{"compound": "tetragonal perovskite BaTiO3", "system": "point defect Gd_Ti", "method": "DFT (r2SCAN)", "remark": "the perfect host is probably unstable at 0 K", "non-4f unpaired-electron count for net charge +1": 0.0, "non-4f unpaired-electron count for net charge 0": 1, "non-4f unpaired-electron count for net charge -1": 0.0}